crystal	system	method	remark	result
clean c-TaN(100) with a distorted structure	Cl atom (bonded to Si) of intact adsorbed Si2Cl6, θ = 0.65 nm⁻²	r²SCAN+rVV10	the thin slab distorts; the surface is metastable, as it has a lower form; partly dissociated, with a bond stretched by over 18%	bond length Cl-Si 2.07 Å; height above the adsorbate-free surface's top heavy atom 4.2 Å
bare hexagonal La₂O₃(0001) surface	Cl atom (in ClH2Si; bonded to Si, and to La of the surface) of reacted SiH2Cl2 (split into ClH2Si (on La and O) and Cl (on La)), θ = 0.83 nm⁻²	r²SCAN+rVV10	other products may be lower	bond length Cl-Si 2.11 Å; bond length Cl-La (to the surface) 3.21 Å; height above the adsorbate-free surface's top heavy atom 2.6 Å